Computed values

| Formula | System | Method | Remark | Result |
|---|---|---|---|---|
| gaseous InEt2Cl | name: chlorodiethylindium | ωB97M-V//ωB97X-D3(BJ) | - | In 5p character of the excess-electron orbital in the relaxed anion 46 %; In 5s character of the excess-electron orbital in the relaxed anion 22 %; C 2p character of the excess-electron orbital in the relaxed anion 14 %; Cl 3p character of the excess-electron orbital in the relaxed anion 4 %; share of the attached electron's orbital in the relaxed anion not accounted for by the isolated atoms' occupied shells 7 %; root-mean-square radius of the excess electron's orbital at the optimized anion geometry 2.2 Å |
| gaseous In(OMe) | name: methoxoindium | ωB97M-V//ωB97X-D3(BJ) | more diffuse functions might bind the anion more | In 5p character of the excess-electron orbital in the relaxed anion 97 %; root-mean-square radius of the excess electron's orbital at the optimized anion geometry 3.0 Å |
| gaseous InMe(OH)2 | name: dihydroxo(methyl)indium | ωB97M-V//ωB97X-D3(BJ) | - | In 5p character of the excess-electron orbital in the relaxed anion 32 %; In 5s character of the excess-electron orbital in the relaxed anion 29 %; O 2p character of the excess-electron orbital in the relaxed anion 13 %; C 2p character of the excess-electron orbital in the relaxed anion 9 %; share of the attached electron's orbital in the relaxed anion not accounted for by the isolated atoms' occupied shells 11 %; root-mean-square radius of the excess electron's orbital at the optimized anion geometry 2.2 Å |
| gaseous InMe2(NiPr2) | name: (diisopropylamido)dimethylindium | ωB97M-V//ωB97X-D3(BJ) | - | In 5p character of the excess-electron orbital in the relaxed anion 43 %; In 5s character of the excess-electron orbital in the relaxed anion 21 %; C 2p character of the excess-electron orbital in the relaxed anion 11 %; N 2p character of the excess-electron orbital in the relaxed anion 8 %; H 1s character of the excess-electron orbital in the relaxed anion 4 %; share of the attached electron's orbital in the relaxed anion not accounted for by the isolated atoms' occupied shells 9 % |
| gaseous In(C5Me5) | name: (pentamethylcyclopentadienyl)indium | ωB97M-V//ωB97X-D3(BJ) | the ion is at best metastable | In 5p character of the excess-electron orbital in the relaxed anion 92 %; C 2p character of the excess-electron orbital in the relaxed anion 5 %; root-mean-square radius of the excess electron's orbital at the optimized anion geometry 3.1 Å |
| gaseous InH(OiPr) | name: hydrido(isopropoxo)indium | ωB97M-V//ωB97X-D3(BJ) | - | In 5p character of the excess-electron orbital in the relaxed anion 42 %; In 5s character of the excess-electron orbital in the relaxed anion 30 %; H 1s character of the excess-electron orbital in the relaxed anion 21 %; root-mean-square radius of the excess electron's orbital at the optimized anion geometry 2.1 Å |